{"formula": "Zr-Cu-Au-Al compound Zr3CuAu2Al3", "sg": "No. 189", "xc": "r²SCAN", "mean imaginary part of the interband dielectric function from 800 to 2500 nm": 41}
{"formula": "CaAuGe", "sg": "Imm2", "xc": "r²SCAN", "mean imaginary part of the interband dielectric function from 800 to 2500 nm": 15}